When ReSi17N24 (Pm, No. 6) is calculated with DFT-r2SCAN, the G is 118 GPa and the E is 305 GPa.

When the Pt-Ag compound Pt7Ag4 (R-3m, No. 166) is calculated with DFT-r2SCAN, the G is 57 GPa and the E is 157 GPa.

When HgAlSbTe (R3m) is calculated with r2SCAN+rVV10, the G is 22 GPa and the E is 57 GPa.

When titanium niobium carbide (Ti2NbC2) (C2/c, No. 15) is calculated with DFT-r2SCAN, the G is 128 GPa and the E is 316 GPa.